DFT results

| compound | symmetry | functional | remark | energy of mixing from Cs4AuBr2Cl and Cs4AuI2Cl in the P2/m structure [meV/atom] |
|---|---|---|---|---|
| Cs₄AuIBrCl | P2/m, monoclinic | rSCAN | doubtful: it includes the strain energy of another functional's geometry | -0.138 |